First-principles data

Rb2Te3 (space group Pnma); r²SCAN, of the electrons alone, at long wavelengths; real part of the refractive index: 2.641; optical birefringence: 1.338
BiCdO2I (space group Cmc21); r²SCAN, of the electrons alone, at long wavelengths; real part of the refractive index: 2.244; optical birefringence: 0.043
Li2MgTiO4 (space group I-4); r²SCAN, of the electrons alone, at long wavelengths; real part of the refractive index: 1.757; optical birefringence: 0.023
AlRhNbLi (space group F-43m); r²SCAN, of the electrons alone, at long wavelengths; real part of the refractive index: 5.000; optical birefringence: 0.000
BaZrB2O6 (space group Pmn21); r²SCAN, of the electrons alone, at long wavelengths; real part of the refractive index: 1.805; optical birefringence: 0.083
BaGa2SnSe6 (space group P1); r²SCAN, of the electrons alone, at long wavelengths; real part of the refractive index: 2.535; optical birefringence: 0.152
Pb2SrNa2Te4 (space group R-3m); r²SCAN, of the electrons alone, at long wavelengths; real part of the refractive index: 2.864; optical birefringence: 0.367
IrCaRbH6 (space group P3m1); r²SCAN, of the electrons alone, at long wavelengths; real part of the refractive index: 1.790; optical birefringence: 0.166